Computed values

Ag3(AsO4)2 (space group P-1); r²SCAN; worst-axis ρ0λ: 270 ×10⁻¹⁶ Ω m²; transport spin polarization Pt: -100 %
CsSnSeS2 (space group P-1); HSE; calculated energy band gap: 2.42 eV
CrVSe4 (space group P-6m2); r2SCAN+rVV10; bulk modulus divided by modulus of rigidity: 1.71; longitudinal acoustic velocity: 3.56 km s⁻¹; transverse wave speed cT: 2.04 km s⁻¹; average sound velocity: 2.27 km s⁻¹; Debye characteristic temperature: 247 K; minimum lattice thermal conductivity κ_min: 0.57 W m-1 K-1
C7H14ClNS2Sn (space group P-1); HSE; calculated energy band gap: 4.55 eV
Sc-Pd-In compound ScPd2In4 (space group P4/mmm); r²SCAN; interband contribution to ε2 at 3 eV: 13; interband contribution to ε2 at 5 eV: 6.2
Y-Au-In compound Y2AuIn8 (space group P4/mmm); r²SCAN; volume per atom: 24.5 Å3/atom
Ni5Ru (space group Cmmm); r²SCAN; formation energy from the elements: 0.06 eV per atom
lanthanum diarsenide (LaAs2) (space group P21/c); r2SCAN+rVV10; band center ε_4p − E_VBM of occupied As states: -2.61 eV
Ca3InAs2N (space group Immm); r²SCAN; compression modulus: 66 GPa
Pu-Ag-Cd compound PuAgCd (space group P-6m2); r²SCAN; worst-axis ρ0λ: 22.9 ×10⁻¹⁶ Ω m²
europium(II) hydride (EuH2) (space group P63/mmc); r2SCAN+U; mean local plus induced spin moment per Eu atom: 7 μB
Ba2CuO2Br (space group R-3m); r2SCAN+rVV10; bulk modulus divided by modulus of rigidity: 3.16; longitudinal acoustic velocity: 3.74 km s⁻¹; transverse wave speed cT: 1.77 km s⁻¹; average sound velocity: 1.99 km s⁻¹; Debye characteristic temperature: 201 K; minimum lattice thermal conductivity κ_min: 0.46 W m-1 K-1
bismuth cobalt rhodium oxide Bi2CoRhO6 (space group P21/c); r2SCAN+U; plasma frequency: 1.31 eV; RMS Fermi velocity: 1.90 ×10⁵ m/s; figure of merit ρ0λ: 58.2 ×10⁻¹⁶ Ω m²; ħω_p,min: 0.97 eV; largest principal plasma frequency: 1.57 eV; ρλ product along the best axis: 41.7 ×10⁻¹⁶ Ω m²
YIn2IO8 (space group Cmmm); r²SCAN; volume per atom: 13.1 Å3/atom
CaMgIn (space group Pnma); r²SCAN; interband contribution to ε2 at 0.5 eV: 56; interband contribution to ε2 at 0.75 eV: 39; interband contribution to ε2 at 1 eV: 24; interband contribution to ε2 at 1.25 eV: 23; interband contribution to ε2 at 1.5 eV: 25; interband contribution to ε2 at 2 eV: 20
Ti-V-Pd compound Ti3VPd (space group Ima2); r²SCAN; calculated energy band gap: 0.00 eV